DFT results

Q: What does PBEsol on HSE06 geometries give for the Be_Al–Mg_Al pair in wurtzite AlN (charge -1, spin 1/2, about Cs symmetry, nucleus: Al with 4 N at 1.87 to 1.92 Å, 2.79 Å from the atom with the most spin) (remark: the isotropic part lacks core polarization)?
A: The isotropic ²⁷Al hyperfine coupling a is 0.82 MHz and the axial ²⁷Al hyperfine coupling b (A∥ = a + 2b) is 0.41 MHz.

Task: estimate the DD-PBE0 on HSE06 geometries result for the Ca_Al–V_Al pair in α-Al₂O₃ (R3̄c, rhombohedral) (charge -3, spin 1/2, about C1 symmetry, nucleus: Al with 6 O at 1.83 to 1.98 Å, 1.83 Å from the atom with the most spin) (remark: the isotropic part lacks core polarization).
Answer: isotropic ²⁷Al hyperfine coupling a -28.5 MHz and axial ²⁷Al hyperfine coupling b (A∥ = a + 2b) 0.97 MHz

Task: estimate the PBEsol on HSE06 geometries result for the Al_Ge–F_O pair in alpha-quartz GeO₂ (P3₁21, trigonal) (charge -1, spin 1/2, about C1 symmetry, nucleus: Al with 3 O at 1.72 to 1.74 Å and 1 F at 1.73 Å, part of the defect, 3.28 Å from the atom with the most spin) (remark: this charge is never the stable one; the isotropic part lacks core polarization).
Answer: isotropic ²⁷Al hyperfine coupling a 3.95 MHz and axial ²⁷Al hyperfine coupling b (A∥ = a + 2b) 0.57 MHz